{"formula": "ScNaTe2", "sg": "R3m, rhombohedral", "xc": "HSE", "calculated smallest direct gap [eV]": 2.111}
{"formula": "Ba3In4O9", "sg": "R-3", "xc": "GW (G0W0 from HSE06)", "calculated smallest direct gap [eV]": 3.397}